First-principles data

transition-state theory with Eckart tunneling on ωB97M-V//ωB97X-D3(BJ) predicts that the gas-phase reaction Pt(CH<sub>3</sub>O)Cl(CO)<sub>2</sub> + CH<sub>3</sub>OH → Pt(CH<sub>3</sub>O)<sub>2</sub>(CO)<sub>2</sub> + HCl (remark: this method missed its lab check on rates; a lower saddle may exist) has a log₁₀ reaction probability per collision (100 °C, high-pressure limit) of -13.3, a log₁₀ reaction probability per collision (200 °C, high-pressure limit) of -11.5, a log₁₀ reaction probability per collision (300 °C, high-pressure limit) of -10.4 and a log₁₀ reaction probability per collision (400 °C, high-pressure limit) of -9.7. transition-state theory with Eckart tunneling on ωB97M-V//ωB97X-D3(BJ) gives the bimolecular gas-phase addition step HBr + WOCl<sub>4</sub> → W(OH)BrCl<sub>4</sub> (remark: not checked against measurements; may be far slower at low pressure) a log₁₀ reaction probability per collision (100 °C, high-pressure limit) of -17.1, a log₁₀ reaction probability per collision (200 °C, high-pressure limit) of -14.4, a log₁₀ reaction probability per collision (300 °C, high-pressure limit) of -12.6 and a log₁₀ reaction probability per collision (400 °C, high-pressure limit) of -11.3.